First-principles data

When BaCa3ZnAg (space group Imm2) is calculated with PET-OMAD-S (machine-learned potential), the isotropic aggregate VS is 1.921 km s⁻¹ and the θD from elastic constants is 200.2 K.
We ran PBEsol on ordered Ga0.4Al0.6As (space group Imm2) and found that its isotropic aggregate VS is 3.071 km s⁻¹ and its θD from elastic constants is 358.2 K.
When Co5PtNi2 (space group I4/mmm) is calculated with EAM (force field), the isotropic aggregate VS is 2.371 km s⁻¹ and the θD from elastic constants is 353.2 K.
We ran PBEsol on Cd3Zn2Se3STe (space group Cm) and found that its isotropic aggregate VS is 1.876 km s⁻¹, its θD from elastic constants is 211.9 K and its orientationally averaged effective hole mass (harmonic average) is 0.495 m_e.
When ordered RbCl0.2I0.8 (space group Immm) is calculated with PBEsol, the isotropic aggregate VS is 1.276 km s⁻¹ and the θD from elastic constants is 118.4 K.
When Cd3HgSSe2Te (space group Cm) is calculated with Stillinger-Weber (force field), the isotropic aggregate VS is 2.064 km s⁻¹ and the θD from elastic constants is 224.4 K.
When SrCa2PbSe4 (space group P2/m) is calculated with PBEsol, the isotropic aggregate VS is 2.393 km s⁻¹ and the θD from elastic constants is 262.8 K.
We ran r2SCAN on SnHfSi2O8 (space group Cmmm) and found that its isotropic aggregate VS is 4.625 km s⁻¹ and its θD from elastic constants is 711.8 K.
We ran PET-MAD-S 1.6 (machine-learned potential) on Mg2SnGeAs2P2 (space group C2) and found that its isotropic aggregate VS is 2.690 km s⁻¹ and its θD from elastic constants is 306.1 K.
We ran PBEsol on ordered Sn0.5Ge0.25Si0.25O2 (space group C2/m) and found that its isotropic aggregate VS is 4.318 km s⁻¹ and its θD from elastic constants is 657.5 K.
We ran PET-MAD-S 1.6 (machine-learned potential) on Ca3Hf2ZrN6 (space group C2/m) and found that its isotropic aggregate VS is 4.422 km s⁻¹ and its θD from elastic constants is 617.4 K.
We ran r2SCAN on Ag2AlBSe4 (space group I-4) and found that its isotropic aggregate VS is 1.816 km s⁻¹ and its θD from elastic constants is 218.4 K.